Calculated properties

B2 nickel beryllide, (1 0 0) facet, no spin by PBE → γ_surf 2.58 J m⁻²
silver aluminum sulfide (AgAlS2) (P3m1, trigonal), (10-10) facet by r2SCAN+rVV10 (remark: may be polar) → γ_surf 0.66 J m⁻²